Computed values

[PBEsol] orthorhombic Zr₃WRu₂Si₃ [Amm2], (100)-plane biaxial strain: +0.5%: density of states within about 0.2 eV of the Fermi level = 0.370 states/eV per atom, energy relative to the unstrained cell = 0.575 meV/atom, mean in-plane stress, positive in tension = 1.492 GPa
[PET-MAD-S 1.6+D3(BJ) (machine-learned potential)] monoclinic AuScI₄ [C2/m], under 3 GPa pressure: volume = 30 Å³ per atom
[PBE] orthorhombic NaO [Immm]: static dielectric constant = 5
[PBEsol] InGa5P3As3 [Pm]: volume = 22 Å³ per atom